{"compound": "Sr₂RuSnO₆", "space_group": "#123", "method": "DFT (PBEsol)", "magnetic moment [μB per atom]": 0.17}
{"compound": "rutile (TiO₂)", "method": "DFT (PBEsol)", "remark": "doubtful", "static relative permittivity": 440.3, "experiment": "static permittivity 90 (rutile, microwave substrate)"}